DFT results

trigonal CoPtCu4 [P-3m1], (11-20) slab, 7.8 Å thick by r²SCAN+rVV10 -> magnetic moment per atom 0.29 Bohr magnetons per atom
tetragonal PdCrO4 [I41md], (110) slab, 8.9 Å thick by r²SCAN+rVV10 -> magnetic moment per atom 0.17 Bohr magnetons per atom
monoclinic VSnS4 [P2/c], sheet, 2 monolayers by LDA -> magnetic moment per atom 0.16 Bohr magnetons per atom
monoclinic Co2Pt6Cu5Ni3 [C2] by r2SCAN -> magnetic moment per atom 0.48 Bohr magnetons per atom